Task: estimate the hybrid DFT (HSE06) result for a pair made of an Al atom occupying a Zr lattice site and a F atom occupying an O lattice site in HfZrO4 (HZO) in Pc (polar orthorhombic phase, Hf and Zr in alternate (001) planes, charge -1, spin 1/2, on the O site with 1 Hf and 2 Zr at a mean 2.11 Å, about C1 symmetry, nucleus: Zr with 7 O at 2.06 to 2.29 Å, 3.49 Å from the atom with the most spin) (remark: not checked against measurements).
Answer: e²qQ/h (⁹¹Zr) -18.9 MHz and quadrupole asymmetry parameter 0.80